{"compound": "Nb5Si", "space_group": "Cmmm", "method": "DFT-r2SCAN", "mean density of states in a window of roughly ±0.4 eV centred on E_F [states/eV per atom]": 0.808}
{"compound": "RuCd2", "space_group": "P4/mmm", "method": "DFT-PBEsol", "magnetic moment [μB per atom]": 0.08}